Calculated properties

Within r2SCAN, CaIrO4 (C2/c) is found to have a largest atomic moment of 0.89 μB, a magnetisation of 0.00 T and a lead of parallel spins over the best other order of -62 meV per magnetic atom.
Within r2SCAN, Ba2CoNi4Ge4 (C2/m) (remark: the magnetic order is undecided) is found to have a largest atomic moment of 1.69 μB, a magnetisation of 0.09 T, a size of the spin polarisation at Fermi level of 9 % and a lead of parallel spins over the best other order of -2 meV per magnetic atom.